DFT results

According to rev-vdW-DF2, the band of the bend of OH bonded to Hf and Si (mixed with the Si-O stretch of OH bonded to Si; one mode per cell) at the reacting site after the step O-Hf(OMe)3* → O-HfH(OMe)2* + H2C=O (earlier: Hf(OMe)4 monomer binds at O-H and loses OMe as MeOH) on low-cristobalite SiO2(101) (single-silanol coverage: 4.9 nm⁻²) (in-plane cell area of 1.6 nm²) (remark: such values missed their lab check in r2SCAN+rVV10; the product may have lower forms) has a band position (harmonic approximation) of 960 cm^-1.

According to rev-vdW-DF2, the band of the Si-H stretch of SiH bonded to three Si (mixed with the antisymmetric Ge-H stretch of GeH3 bonded to Ge; 2 modes per cell) at the reacting site after the step Ge2H6(g) → GeH3* + GeH3* (at two bonded surface atoms (bare Ge and bare Ge)) on otherwise H-saturated Si(110) surface (in-plane cell area of 1.3 nm²) (remark: the product may have lower forms) has an intensity-weighted mean harmonic frequency of 2095 cm^-1.